DFT results

Ni substituting for Al at the (112)[1-10] symmetric tilt grain boundary in θ-CuAl2, 1.21 solute atoms per nm²
functional: r²SCAN
remark: not checked against measurements; may include another fault beside the boundary; a lower structure may exist
ΔE_seg, most stable site, referenced to the like site in bulk CuAl2 (negative for binding): -1.05 eV

wurtzite aluminum nitride in P6_3mc, hexagonal, complex of a Ca-for-Al substitution and an Y-for-Al substitution (Ca_Al–Y_Al), charge +1, spin 1, about Cs symmetry, nucleus: Al with 4 N at 1.85 to 1.95 Å, 1.95 Å from the atom with the most spin, mean of 2 alike
functional: HSE
remark: the isotropic part lacks core polarization
isotropic component of the aluminum-27 hyperfine interaction: -10.5 MHz
²⁷Al anisotropic hyperfine constant b (A∥ = a + 2b): 0.46 MHz

iridium monosilicide in Pnma, orthorhombic, Al diffusing by the vacancy mechanism, substitutional on the Si site, paired with a Si vacancy, b < a < c setting
functional: optB86b-vdW on r²SCAN geometries
remark: not checked against measurements; activation energies built on it missed their lab check
migration barrier Em (∥ [010]): 1.14 eV
upper bound on the migration barrier for three-dimensional diffusion: 1.61 eV
maximum saddle-point energy of the dopant-moving jumps, with the lowest dopant–vacancy pair as zero: 0.71 eV

pristine Si0.5Ge0.5(100) with buckled dimers in a p(2×2) arrangement, C atom (in C5MoO5; bonded to O and Mo; one of 5 alike) of reacted Mo(CO)6 (split into C5MoO5 (on Ge and Si) and CO (on Si)), adsorption density 0.82 nm⁻²
functional: PBEsol ΔSCF on r²SCAN+rVV10 geometries
remark: its lab check passed, but had no case like this; one random arrangement of the alloy; other products may be lower; less sure, as electrons probably drifted into a level that the hole pulls down
C 1s BE (vs. E_vac of the adsorbate-free surface, one-point calibration to experiment): 291.50 eV

monoclinic hafnium dioxide, complex of a F-for-O substitution and a Lu-for-Hf substitution (F_O–Lu_Hf), lowest-energy configuration for each charge state
functional: HSEsol
remark: not checked against measurements
P_min (q = 0), lowest principal value of the elastic dipole tensor Pij (P > 0 for expansion): 3.4 eV
middle principal value of the elastic dipole tensor Pij at q = 0 (positive = expands the crystal): 6.1 eV
P1 in the 0 charge state (elastic dipole principal values ordered P1 ≥ P2 ≥ P3, positive for dilatation of the crystal): 9.4 eV

elementary step CH3OH* → CH3* + OH* over Mo(321) in the presence of 2.7 preadsorbed CH2CHCH2 species per nm², supercell area of 1.11 nm²
functional: RPBE//rev-vdW-DF2
remark: not checked against measurements
reaction energy with each species adsorbed separately: -1.48 eV

NiGa in Pm-3m, cubic, mode I cleavage on (111), split across an interplanar gap of 0.83 Å, exposing gallium on one face and nickel on the opposite face
functional: r²SCAN
normal traction Tn at rigid opening δ = 0.15 Å: 12.4 GPa
normal traction Tn at rigid opening δ = 0.3 Å: 18.2 GPa
normal traction Tn at rigid opening δ = 0.45 Å: 20.7 GPa
normal traction Tn at rigid opening δ = 0.55 Å: 21.1 GPa
normal traction Tn at rigid opening δ = 0.6 Å: 21.0 GPa
normal traction Tn at rigid opening δ = 0.8 Å: 20.4 GPa

bare (110) face of NiAl, N atom (bonded to 2 C and Hf, and to Al of the surface) of intact adsorbed HfCp(NMe2)3, adsorption density 1.08 nm⁻²
functional: RPBE ΔSCF on r²SCAN+rVV10 geometries
remark: not checked against measurements; the hole is probably overscreened in this small cell
core-level N 1s binding-energy shift (relative to N bonded to 2 C and Hf in gaseous HfCp(NMe2)3, a mean over 3 such atoms, after adding the adsorbate-free surface's work function): 0.63 eV

silicon-I, substitutional Bi (Bi_Si), charge 0, spin 1/2, about Td symmetry, nucleus: Si with 3 Si at 2.33 Å and 1 Bi at 2.63 Å, with the most spin, mean of 4 alike
functional: PBEsol on HSE06 geometries
remark: the cell is far too small for this state
integrated spin magnetization in the atom's Voronoi volume: 0.043 electrons

hafnium disulphide in P-3m1, trigonal, 1T phase, [0001] uniaxial tensile loading, remaining stresses relaxed to zero
functional: r²SCAN+rVV10
ε_trans along [2-1-10] at ε_axial = +1%: 0.0 %
ε_trans along [2-1-10] at ε_axial = +2.5%: -0.1 %
ε_trans along [2-1-10] at ε_axial = +5%: -0.1 %
ε_trans along [2-1-10] at ε_axial = +7.5%: -0.1 %
ε_trans along [2-1-10] at ε_axial = +8.8%: -0.2 %
ε_trans along [2-1-10] at ε_axial = +10%: -0.2 %

HZO in Pc, monoclinic, Y-for-Zr substitution (Y_Zr), N↑ − N↓ equivalent to 2 μB at q = +1 and 1 μB at q = 0
functional: DD-r²SCAN
remark: the same atoms are lower as another defect; the host itself traps this carrier about as well
E(1+/0) - E_VBM: 0.83 eV
E_CBM - E(1+/0): 5.50 eV

amorphous As2Se3, reaction As-Se + H2 → As-H + H-Se of one molecule with one As-Se bond, at one 2.67 Å bond picked for a low transition state, with the attacked As bonded to 3 Se, and the leaving Se to 2 As at an angle of 108° to the bond, before the molecule comes
functional: r²SCAN+rVV10
remark: a learned potential made the glass
q_Bader(attacked As): 0.57 e
Bader charge of the leaving selenium: -0.43 e

attack of HF2⁻ on SiF3-OGa(OH)2(H2O) (a cluster representing gallium silicate) that breaks the Si–O bond in water, 3 additional explicit H₂O, etchant at 1 mol L⁻¹, alternative pathway (associative) rather than the lowest found
functional: PBE0-D3(BJ)/SMD//B3LYP-D4
remark: this method missed its lab check; the metal has fewer neighbors than in many solids, so may react far more easily than its film; the metal may hold too few waters; forms with a further bridge, which can be much lower, were left out
maximum Gibbs energy rise from the reactants or any minimum to a later transition state at 25 °C: 46.5 kJ mol⁻¹

zinc telluride in F-43m, cubic, Nb-for-Zn substitution (Nb_Zn)
functional: DD-RSH-CAM
remark: a further charge may be stable
highest stable defect charge state: 1 e

additional manganese atom in the amorphous HfO2 matrix, charge q = +4, EF − E_VBM = Eg/2, mean of the per-cell minimum-energy sites
functional: r²SCAN
remark: not checked against measurements; a learned potential made the glass; the glass settled further in some cells
solution energy referenced to bulk Mn: 1.46 eV
solution energy (atomic Mn reference): -1.76 eV

the reaction AlHF* → AlH* + F* on Al-terminated D023-ZrAl3(110)
functional: RPBE//rev-vdW-DF2
activation barrier relative to the adsorbed reactant: 0.40 eV

monoclinic zirconium oxide in P2_1/c, monoclinic, complex of a N-for-O substitution and a Sc-for-Zr substitution (N_O–Sc_Zr), charge -1, spin 1/2, on the O site with 4 Zr at a mean 2.21 Å, about C1 symmetry, nucleus: O with 3 Zr at 2.05 to 2.18 Å, 2.83 Å from the atom with the most spin
functional: DD-PBE0 on HSE06 geometries
remark: this charge is never the stable one
isotropic ¹⁷O hyperfine constant A_iso: -6.98 MHz
uniaxial hyperfine constant b of the oxygen-17 nucleus (A∥ = a + 2b): -4.91 MHz
¹⁷O quadrupole coupling constant: -0.59 MHz
integrated spin magnetization in the atom's Voronoi volume: 0.029 electrons

Pd_2 on ML 1T-SnS2, lowest-energy isomer identified, without surface reaction
functional: r²SCAN+rVV10
remark: this method missed its lab check; rests on an intact structure that is metastable against reacting with the surface; this method wrongly makes the bulk metal magnetic; the flat form isn't level
energy per atom relative to the bulk metal: 1.17 eV

Sc_Mo in Mo3Si(110) (Si-terminated, site depth 2.4 Å)
functional: rev-vdW-DF2
z(Sc) − z(top atoms of clean surface): -2.37 Å
Δr(Sc) relative to the lattice site: 0.04 Å
nearest Sc–Mo separation: 2.50 Å
nearest Sc–Si separation: 2.58 Å
Bader charge on Sc: 1.18 e
maximum host-atom displacement: 0.11 Å

Sr-doped polar orthorhombic HfO2 (Pca2₁) with Sr on 6.25% of cation sites and charge-compensating vacancies on 3.12% of O sites, (111) thin film, in-plane biaxial strain 0%, one Hf30Sr2O62 quasirandom supercell, homogeneous ferroelectric switching along the Pbcm path in which O²⁻ penetrates the cation planes
functional: r²SCAN
remark: not checked against measurements
transition-state energy for polarization switching, relative to the initial polar state: 153.7 meV per formula unit
end-point energy difference of the switching path (final minus initial) at fixed dopant arrangement: 0.0 meV per formula unit
½ΔP on switching, c-axis component: 64.5 μC/cm²

amorphous 2:1:2 indium-gallium-zinc oxide, O atom (bonded to 1 Ga and 3 Zn; 3.50 Å from the defect) at interstitial H (charge +1; as a hydroxyl; nearest metals Zn at 2.5 Å, Zn at 2.6 Å, In at 2.8 Å, In at 2.8 Å and In at 3.2 Å)
functional: r²SCAN
remark: not checked against measurements; a learned potential made the glass; includes a lasting rearrangement of the glass; without the cell's charged background, about 0.2 eV higher per unit of positive charge; with the core hole its sign may differ
initial-state oxygen 1s core-electron binding energy minus its mean value in the film without defects: -0.13 eV
initial-state O 1s core-level binding energy shift relative to the same atom in the defect-free structure: -0.18 eV

adsorbed Mg cluster of size n = 5 on Ta(110), without surface reaction
functional: r²SCAN+rVV10
remark: this method missed its lab check
heaped or upright form energy, taken relative to the flat-lying form: 1.09 eV

gaseous Ni(OH)(iPr-amd), name: (N,N'-diisopropylacetamidinato)(hydroxo)nickel
functional: B2GP-PLYP-D3(BJ)//ωB97X-D3(BJ)
remark: not checked against measurements; the double hybrid and the other functionals disagree; spin-contaminated; an electronic state is unsure
EA_v: -0.40 eV

one additional Ar atom incorporated in an amorphous WN matrix, in one cell, at the most stable site, with nearby atoms N 2.53, N 2.57, W 2.65, N 2.73, N 2.75, W 2.82, N 2.90, W 3.25 Å away, without zero-point energy
functional: r²SCAN
remark: not checked against measurements; a learned potential made the glass
solution energy at the most stable site per atom, from Ar gas: 3.90 eV